According to G0W0 from r2SCAN, NaInS2 (R-3m) (start: r²SCAN) has a minimum direct gap from r²SCAN-based G₀W₀ of 3.53 eV and a smallest vertical gap minus band gap by single-shot GW on r2SCAN orbitals of 0.24 eV.
According to r2SCAN+rVV10, AuMo3S6 (gold molybdenum sulfide) (P-6m2, #187) has a computed band-gap energy of 0.00 eV.
At the DFT-r2SCAN level, BaSrCd4 intermetallic (Imm2, #44) shows a magnetic moment of 0.00 μB/atom.
According to DFT-PBE, UHS (P63/mmc, #194) has a V/N of 14.7 Å^3/atom.
According to r2SCAN+U, CaLaCoAlO6 (R3, #146) has a magnetic moment of 0.00 μB/atom.
According to DFT-r2SCAN, CaFe2As2 (I4/mmm) has a shear modulus μ of 23 GPa and an E of 62 GPa.
According to DFT-PBE, SrIrP (P213) has a V/N of 21.6 Å^3/atom.
According to r2SCAN+U, Ni4MnO5 (nickel manganese oxide) (R-3m, #166) has a computed band-gap energy of 2.86 eV.
At the GW (G0W0 from r2SCAN) level, ilmenite-type LiAsO3 (R-3, #148) shows a computed band-gap energy of 6.89 eV.
According to DFT-r2SCAN, Ca2NpSnN (P4/mmm) has a D_calc of 6.42 g/cm³ and an atomization energy per atom of 4.31 eV atom⁻¹.
According to r2SCAN+rVV10, half-Heusler YPdBi has a D_calc of 9.11 g/cm³, an energy relative to competing phases of -137 meV atom⁻¹ and an atomization energy per atom of 4.83 eV atom⁻¹.
According to r2SCAN+U, Co2BO4 (Imma) has a D_calc of 5.49 g/cm³ and an energy relative to competing phases of 267 meV atom⁻¹.
According to DFT-r2SCAN, MgNiSn intermetallic (P42/mnm, #136) has a V/N of 18.1 Å^3/atom.
According to DFT-HSE06, Li2CdGeO4 (Pmn21) has a computed min. direct gap of 4.34 eV.
According to r2SCAN+rVV10, Fe2OSe (P4/mmm, #123) has a D_calc of 6.05 g/cm³, an energy relative to competing phases of 140 meV atom⁻¹, an atomization energy per atom of 4.64 eV atom⁻¹ and a N(E_F) of 0.56 per eV per atom.
According to r2SCAN+U, Ba2NiPoO6 (Fm-3m) has a D_calc of 7.51 g/cm³ and an energy relative to competing phases of -24 meV atom⁻¹.
At the DFT-r2SCAN level, BaMgTaN3 (barium magnesium tantalum nitride) (I4mm, #107) shows a D_calc of 7.33 g/cm³, an energy relative to competing phases of 32 meV atom⁻¹ and an atomization energy per atom of 5.63 eV atom⁻¹.
At the DFT-r2SCAN level, MnO(OH) (Pc) shows a magnetic moment of 0.00 μB/atom.
At the r2SCAN+U level, Cs4K3NiO2(O2)3 (P-1, #2) (remark: the magnetic order is undecided) shows a magnetic moment of 0.04 μB/atom.
At the DFT-r2SCAN level, Hf2Ru6B (hafnium ruthenium boride) (Fm-3m, #225) shows a V/N of 14.2 Å^3/atom.
At the DFT-r2SCAN level, HfMn6Ge6 (Immm) shows a formation energy per atom of -0.24 eV atom⁻¹.
At the DD-r2SCANH level, LiScSi2O6 pyroxene (C2/c, #15) shows a smallest vertical gap relative to the band gap E_g, both from DD-r2SCANH of 0.13 eV.
At the DFT-r2SCAN level, Li2CoH7 (Imm2) shows a formation energy per atom of -0.20 eV atom⁻¹.
At the r2SCAN+U level, Ba2Ce2U3O11 (barium cerium uranium oxide) (R-3m, #166) (remark: the magnetic order is undecided) shows a maximum local magnetic moment of 1.72 μB, a magnetization of 0.33 T and a FM stabilisation energy against the most favourable competing order of 0.0 meV per magnetic atom.